Computed values

r2SCAN run on YMn₉Si₂ (space group I4₁/amd) finished: nearest-neighbour Mn–Si distance = 2.51 Å, nearest-neighbour Y–Mn distance = 3.20 Å
r2SCAN shifted to the HSE06 gap run on RbK₂H₃ (space group P-3m1) finished: long-wavelength refractive index = 1.59, electronic part of the relative permittivity (ε_el) = 2.53, 589 nm refractive index = 1.64, birefringence in the long-wavelength limit = 0.001, Δn at 589 nm = 0.001, Abbe number = 18
r2SCAN run on RbTl2Cu2F7 (space group I4/mmm) finished: magnetization M = 0.0 μB per atom
r2SCAN+rVV10 run on C₁₀H₆I₂ (space group Cc) finished: incompressibility = 11 GPa
r2SCAN+rVV10 run on AgBiIn₄Se₈ (space group R3m) finished: electronic DOS at the Fermi energy = 0.026 per eV per atom
r2SCAN run on NbZnGa2 (space group P4/mmm) finished: orbital-resolved DOS at E_F for Nb 4d (eV⁻¹ per Nb atom) = 0.89, orbital-resolved DOS at E_F for Zn 3d (eV⁻¹ per Zn atom) = 0.016, orbital-resolved DOS at E_F for Ga 4s (eV⁻¹ per Ga atom) = 0.063, orbital-resolved DOS at E_F for Ga 4p (eV⁻¹ per Ga atom) = 0.23
r2SCAN run on gersdorffite-P213 (nickel arsenide sulfide) finished: magnitude of the As quadrupole coupling constant = 150 MHz, position of the highest-frequency peak in the arsenic NQR spectrum = 75.0 MHz, S-site V_zz = 6.61 ×10²¹ V/m², sulfur electric field gradient (EFG) asymmetry parameter = 0.00, magnitude of the S quadrupole coupling constant = 11.1 MHz, position of the highest-frequency peak in the sulfur NQR spectrum = 5.55 MHz
r2SCAN+rVV10 run on CuH2C10O4F12 (space group P-1) finished: spontaneous magnetization = 0.036 T
r2SCAN run on Hf₂NbMo₃ (space group R-3m) finished: elastic tensor component C11 = 293 GPa, elastic tensor component C12 = 152 GPa, elastic tensor component C13 = 136 GPa, elastic tensor component C33 = 291 GPa, elastic tensor component C44 = 62.0 GPa, elastic tensor component C14 = 1.9 GPa
r2SCAN+rVV10 run on PdGeTe₃ (space group C2/m) finished: ∂E_g/∂p = -148 meV/GPa, calculated band-gap deformation potential dE_g/d ln V = 3.10 eV, calculated direct band gap deformation potential ∂E_g,dir/∂ln V = 2.73 eV, bulk modulus = 21.0 GPa
r2SCAN run on HgInS (space group C2/m) finished: bandgap (r2SCAN, SOC not included) = 1.07 eV
r2SCAN run on LaYRhGe (space group Amm2) finished: mean imaginary dielectric constant ε₂ due to interband transitions at wavelengths of 800 to 2500 nm = 20